First-principles data

ωB97M-V//r²SCAN+rVV10 gives TiBr$_{4}$(ads) on a-SiO$_{2}$, OH site density 4.1 /nm² (associative (non-dissociative) adsorption at 0.69 nm⁻²) (remark: the same calculation in r2SCAN+rVV10 missed its lab check; one small patch, and a learned potential made the glass; the surface is metastable, as it has a lower form) an adsorption energy (negative if bound) of -0.77 eV.